Q: What does RPBE//r2SCAN+rVV10 give for the etch step *Hf + *OH + HF(g) + NH3(g) → *Hf-F + H2O(g) + NH3(g) (HF turning OH into H2O, with NH3 as the proton's relay) on monoclinic HfO₂(001) with 7.6 bridging OH nm⁻² (A = 1.06 nm² per surface cell) (remark: not checked against measurements; a barrierless path may exist; a better way to the gas may need less; a higher saddle may lie on the way; the saddle covers only a later part of the step)?
A: The highest overall barrier between any state and a later state, with the desorption step counted is 0.89 eV.

Task: estimate the r2SCAN+rVV10 result for the ligand transfer F* + Ga(NMe2)3 → NMe2* + GaF(NMe2)2, which hands NMe2 to a top Si atom (originally bonded to 3 O and 1 F) on a-SiO₂ surface, F surface density 4.1 nm⁻² (A = 1.45 nm² per surface cell) (remark: this method missed its lab check on barriers; a lower path may exist; one patch of a glass that a learned potential made; other bonds change too; the saddle may be that of another motion; the surface is metastable, as it has a lower form).
Answer: highest overall barrier between any state and a later state, with the desorption step counted 1.25 eV